* trigonal Pd3Cu3Zn2Al4 (P-3m1, trigonal), (01-13) surface plane: r2SCAN specific surface energy 1.40 J/m²
* hexagonal AgF (P6_3/mmc, hexagonal), (20-21) surface plane: r2SCAN (remark: may be polar) specific surface energy 0.54 J/m²
* monoclinic Ti3Al7 (C2/m, monoclinic), (4 0 1) surface plane: PBEsol specific surface energy 1.46 J/m²
* scheelite SrWO4 (I41/a), (112) surface: r²SCAN+rVV10 specific surface energy 0.79 J/m²